Formula & Space group & System & Functional & Result \\
\hline
L12 Fe$_{3}$Pt & Pm$\bar{3}$m & - & DFT-r2SCAN & crystal density 11.46 g/cc; decomposition energy ΔE$_{d}$ (compound minus competing phases) 52 meV/atom; cohesive energy 5.07 eV/atom; density of states at the Fermi level 0.93 per eV per atom \\
gold indium selenide (AuInSe$_{2}$) & I$\bar{4}$2d & - & DFT-r2SCAN & crystal density 7.05 g/cc; decomposition energy ΔE$_{d}$ (compound minus competing phases) 96 meV/atom; cohesive energy 3.10 eV/atom; density of states at the Fermi level 0.01 per eV per atom \\
Hf48PN15 & R-3 & no spin & DFT-r2SCAN & crystal density 13.01 g/cc; cohesive energy 6.94 eV/atom; density of states at the Fermi level 0.57 per eV per atom \\
Fe4CoAl2 & R-3m & - & DFT-r2SCAN & crystal density 6.68 g/cc; decomposition energy ΔE$_{d}$ (compound minus competing phases) 54 meV/atom; cohesive energy 4.58 eV/atom; density of states at the Fermi level 0.53 per eV per atom \\